Calculated properties

## ScGeSe in R-3m
r2SCAN+rVV10 results
mean atomic volume: 23 Å³ per atom